At the optB88-vdW level, Pt3Se2Te4 (Cm, #8) shows a density of states within about 0.2 eV of the Fermi level of 0.338 states/eV per atom. According to PBEsol, ZrC (P63mc, #186) has a calculated band gap of 0.50 eV. According to PBEsol, cubic Cs3Sb (Fm-3m) (+2.4% uniaxial strain along [110], other dimensions held) has a calculated band gap of 0.74 eV. As measured, unstrained Cs3Sb (DO3, Fm-3m) has a band gap of 1.6 eV. According to r²SCAN+D3(BJ), Rb2CaH2Cl2 (P4/mmm, #123) (remark: doubtful) has a hole mass (harmonic mean over directions) of 2.177 m_e. According to PBE+D3(BJ), In4P2AsSb (P-4m2, #115) (-1.5% biaxial strain parallel to (001)) has an energy relative to the unstrained cell of 3.018 meV/atom and a mean in-plane stress, positive in tension of -1.142 GPa. At the rVV10 level, GeSb2S2Te2 (R3m, #160) (+2% biaxial strain parallel to (0001)) (remark: without LO-TO splitting) shows a top optical phonon of 213 cm⁻¹. According to PBEsol, MgY2NiAg (Cmmm, #65) (+3% biaxial strain parallel to (100)) has a volume of 22.2 Å³ per atom. At the r2SCAN level, ZrNb5CN5 (P3m1, #156) (under uniaxial strain of +1% in the [11-20] direction) shows a mean transverse strain of -0.247 %. At the WC level, Pb8S6SeTe (R-3m, #166) (under uniaxial strain of -1% in the [0001] direction) shows a mean electron mass of 0.13 electron masses. At the r²SCAN+SOC level, TaVN2 (P-6m2, #187) (-2% biaxial strain parallel to (0001)) shows a density of states within about 0.2 eV of the Fermi level of 0.050 states/eV per atom. At the B3LYP level, In2PSb (P3m1, #156) (+1.5% [0001] uniaxial strain, lateral dimensions fixed) (remark: doubtful: the k-mesh, or the interpolation on it, may be too coarse) shows a calculated smallest direct gap of 0.529 eV. According to r2SCAN, AgTlTeO3 (Iba2, #45) (+3.38% [100]/[010] shear strain) has a hole mass (harmonic mean over directions) of 4.009 m_e.